First-principles data

Formula & System & Theory & Remark & Result \\
\hline
amorphous InGaZnO$_4$ with 6.9 OH/nm² & band of the bend of OH bonded to Ga (the higher in wavenumber of 2 such; one mode per cell) at the reacting site before the step O-H* + Si(OEt)4 → O-Si(OEt)3* + EtOH, simulation cell of 1.2 nm² & rev-vdW-DF2 & not checked against measurements; one small patch, and a learned potential made the glass & absolute IR intensity A per cell (E-field perpendicular to the surface) 14 km/mol \\
amorphous SiO$_2$ with 4.1 OH/nm² & band of the Si-O stretch of OH bonded to Hf and Si (one mode per cell) at the reacting site before the step (O)2HfCl2* + H2O → (O)2HfCl(OH)* + HCl (earlier: HfCl4 binds at O-H and loses Cl as HCl, then the grafted group loses Cl as HCl to another O-H), simulation cell of 1.5 nm² & GGA-PBEsol & not checked against measurements; one small patch, and a learned potential made the glass; rough, from few k-points & IR intensity per cell summed over both in-plane directions 360 km/mol \\
Si (001) (2×1 phase, H-capped elsewhere) & band of the symmetric C-H stretch of CH3 bonded to Si (one mode per cell) at the reacting site after the step SiH3CH3(g) → SiH2CH3* + H* (at the two atoms of one dimer (bare Ge and bare Ge)), simulation cell of 2.4 nm² & GGA-PBEsol & not checked against measurements; the product may have lower forms & absolute IR intensity A per cell (E-field perpendicular to the surface) 0.2 km/mol \\
pristine Rh(111) slab & band of the C-O stretch of CO bonded to three Rh (one mode per cell) at the reacting site after the step CoCp(CO)2 → Co(C5H5)(CO)* + CO*, simulation cell of 1.0 nm² & rev-vdW-DF2 & not checked against measurements; the product may have lower forms & absolute IR intensity A per cell (E-field perpendicular to the surface) 51 km/mol \\
hydroxylated monoclinic HfO2(-111), with 2.3 terminal OH and 2.3 bridging OH per nm² & band of the torsion of OH bonded to Hf (mixed with the motion of the slab's own bonds; one mode per cell) at the reacting site before the step O-H* + MoOCl4 → O-MoOCl3* + HCl, 1.3 nm² cell & GGA-PBEsol & not checked against measurements; other bonds also changed, which the equation doesn't show; less sure, as it couples to atoms that were held & absolute IR intensity A per cell (E-field perpendicular to the surface) 29 km/mol \\
β-Si$_3$N$_4$(0001) with 6.0 NH$_2$/nm² and 6.0 NH/nm² & band of the scissor of NH2 bonded to Ru and Si (one mode per cell) at the reacting site after the step Ru(chd)(CO)3 → Ru(chd)(CO)2* + CO (chd = 1,3-cyclohexadiene), simulation cell of 1.5 nm² & r2SCAN+rVV10 & not checked against measurements; the product may have lower forms & absolute IR intensity A per cell (E-field perpendicular to the surface) 2.9 km/mol \\
pristine Ir(111) slab & band of the C-H stretch of CH3 bonded to O (the 2nd highest in wavenumber of 3 such; one mode per cell) at the reacting site before the step OMe* + H* → MeOH (earlier: MeOH dissociates at a bond to H), simulation cell of 1.0 nm² & GGA-PBEsol & not checked against measurements & absolute IR intensity A per cell (E-field perpendicular to the surface) 6.6 km/mol \\
pristine Ru(0001) slab & band of the Ru-C stretch of CH bonded to two C and Ru (mixed with the skeletal bend at CH bonded to two C and Ru; the higher in wavenumber of 2 such; one mode per cell) at the reacting site after the step RuCp2 → Ru(C5H5)* + C5H5*, simulation cell of 1.0 nm² & GGA-PBEsol & not checked against measurements; the product may have lower forms & absolute IR intensity A per cell (E-field perpendicular to the surface) 0.0 km/mol \\
OH/H-terminated GaN(10$\bar{1}$0) (one OH on each surface Ga, one H on each surface N) & band of the Ga-O stretch of OH bonded to Ga (mixed with the antisymmetric Ga-N stretch of NH bonded to three Ga; 6 modes per cell), simulation cell of 1.0 nm² & r2SCAN+rVV10 & not checked against measurements & absolute IR intensity A per cell (E-field perpendicular to the surface) 130 km/mol \\
diamond(111) with 1 ML of H (one on each surface C atom) & band of the skeletal bend at N bonded to two C and Hf (mixed with the skeletal bend at Hf bonded to C and three N; symmetric Hf-N stretch of N bonded to two C and Hf; one mode per cell) at the reacting site after the step C-H* + Hf(NMe2)4 → C-Hf(NMe2)3* + HNMe2, simulation cell of 0.9 nm² & r2SCAN+rVV10 & not checked against measurements; the product may have lower forms & absolute IR intensity A per cell (E-field perpendicular to the surface) 3.1 km/mol \\
hydroxylated hexagonal La2O3(0001), with 10.0 OH per nm² & band of the O-H stretch of weakly hydrogen-bonded OH bonded to three La (the higher in wavenumber of 2 such; 2 modes per cell) at the reacting site after the step O-H* + HfCl4 → O-HfCl3* + HCl, 1.2 nm² cell & GGA-PBEsol & not checked against measurements; one of several forms of this termination; the product may have lower forms; rough, from few k-points & IR intensity per cell summed over both in-plane directions 420 km/mol \\
NH$_2$/H-terminated AlN(10$\bar{1}$0) (one NH$_2$ on each surface Al, one H on each surface N) & band of the wag of NH2 bonded to Al and Hf (mixed with the twist of NH2 bonded to Al and Hf; one mode per cell) at the reacting site after the step N-H* + HfCl4 → N-HfCl3* + HCl, simulation cell of 0.9 nm² & HSE06-D3(BJ) & not checked against measurements; this method's intensities are noisy here, and weak ones by twofold or more; the product may have lower forms & absolute IR intensity A per cell (E-field perpendicular to the surface) 44 km/mol \\
bare monoclinic ZrO2(-111) & band of the antisymmetric deformation of CH3 bonded to N (mixed with the umbrella of CH3 bonded to N; the higher in wavenumber of 2 such; 2 modes per cell) at the reacting site after the step SiMe3(NMe2) → SiMe3* + NMe2*, 1.3 nm² cell & r2SCAN+rVV10 & not checked against measurements; the product may have lower forms & absolute IR intensity A per cell (E-field perpendicular to the surface) 5.7 km/mol \\
bare InAs(110) & band of the symmetric Si-C stretch of CH3 bonded to Si (one mode per cell) at the reacting site after the step SiMe3(NMe2) → SiMe3* + NMe2*, simulation cell of 1.6 nm² & rev-vdW-DF2 & not checked against measurements; the product may have lower forms & absolute IR intensity A per cell (E-field perpendicular to the surface) 3.8 km/mol \\
hydroxylated α-Al2O3(0001), with 15.3 bridging OH per nm² & band of the bend of OH bonded to two Al (the 2nd highest in wavenumber of 4 such; 2 modes per cell) at the reacting site after the step O-H* + Si(nPr)Cl3 → O-Si(nPr)Cl2* + HCl, 1.4 nm² cell & rev-vdW-DF2 & not checked against measurements; the product may have lower forms; less sure, as it couples to atoms that were held & absolute IR intensity A per cell (E-field perpendicular to the surface) 24 km/mol \\
bare Mo(110) & band of the symmetric C-H stretch of CH3 bonded to three Mo (one mode per cell) at the reacting site after the step AlMe2(OiPr) → AlMe(OiPr)* + Me*, 1.1 nm² cell & r2SCAN+rVV10 & not checked against measurements; the product may have lower forms & absolute IR intensity A per cell (E-field perpendicular to the surface) 0.4 km/mol \\